Calculated properties

Formula, System, Functional, Final-state length of the newly formed Ti–F bond [Å]
β-Si3N4(0001) with 6.0 NH2 and 6.0 NH per nm², "etch step (*N)2(*NH)Ti(NH2) + HF(g) → (*N)2(*NH)TiF + NH3(g) (HF replacing NH2; Ti in place of the reacting Si atom), 1.50 nm² cell", r²SCAN+rVV10, 1.82